DFT results

* monoclinic ZrO₂ (space group P2₁/c, #14), Ga(Zr)–V(O) complex, charge 0, spin 1/2, on the O site with 3 Zr at a mean 2.09 Å, about C1 symmetry, nucleus: Zr with 7 O at 2.06 to 2.29 Å, 3.4 Å from the atom with the most spin: PBEsol on HSE06 geometries (remark: not checked against measurements; this charge is never the stable one) CQ(⁹¹Zr) -27.7 MHz
* HfZrO₄ (space group Pc, #7), Y(Zr), polar orthorhombic phase, Hf and Zr in alternate (001) planes, charge 0, spin 1/2, about C1 symmetry, nucleus: Zr with 7 O at 1.98 to 2.27 Å, 3.12 Å from the atom with the most spin: DD-PBE0 on HSE06 geometries (remark: a lower, rearranged state exists) CQ(⁹¹Zr) 26.9 MHz, Voronoi spin population of the atom -0.006 electrons